First-principles data

12-cation-layer unsupported (100) slab of polar Pmn2_1 HfO2, Miller indices referred to a 3.4 × 5.1 × 3.8 Å cell, clean surface by r2SCAN+rVV10 (remark: not checked against measurements) -> vertical distance from cation layer 1 to cation layer 2, counted from the surface and averaged over the upper and lower faces 1.349 Å, vertical distance from cation layer 2 to cation layer 3, counted from the surface and averaged over the upper and lower faces 1.921 Å, vertical distance from cation layer 3 to cation layer 4, counted from the surface and averaged over the upper and lower faces 1.595 Å, vertical distance from cation layer 4 to cation layer 5, counted from the surface and averaged over the upper and lower faces 1.764 Å, vertical distance from cation layer 5 to cation layer 6, counted from the surface and averaged over the upper and lower faces 1.664 Å, vertical distance from cation layer 6 to cation layer 7, counted from the surface and averaged over the upper and lower faces 1.734 Å
unsupported 6-cation-layer Hf0.5Zr0.5O2 (001) slab cleaved from the tetragonal P42/nmc phase, cations ordered in alternating Hf and Zr planes, 2 NH3 added to each face of the 26 Å² surface cell, Miller indices for a 3.6 × 3.6 × 5.2 Å cell by r2SCAN+rVV10 (remark: not checked against measurements; it may have no barrier to the lower form; only metastable) -> vertical distance from cation layer 1 to cation layer 2, counted from the surface and averaged over the upper and lower faces 2.605 Å, vertical distance from cation layer 2 to cation layer 3, counted from the surface and averaged over the upper and lower faces 2.609 Å, vertical distance from cation layer 3 to cation layer 4, counted from the surface and averaged over the upper and lower faces 2.604 Å
slab model of the orthorhombic Pca21 ZrO2 (011) surface (free-standing, 8 cation layers), P ∥ c, 4 H2O(ads) per face, 38 Å² cell by r2SCAN+rVV10 (remark: not checked against measurements) -> interplanar spacing of cation planes 1 and 2, indexed from the surface the polarization points toward 1.633 Å, interplanar spacing of cation planes 2 and 3, indexed from the surface the polarization points toward 1.863 Å, interplanar spacing of cation planes 3 and 4, indexed from the surface the polarization points toward 1.798 Å, interplanar spacing of cation planes 4 and 5, indexed from the surface the polarization points toward 1.817 Å, interplanar spacing of cation planes 5 and 6, indexed from the surface the polarization points toward 1.801 Å, interplanar spacing of cation planes 6 and 7, indexed from the surface the polarization points toward 1.782 Å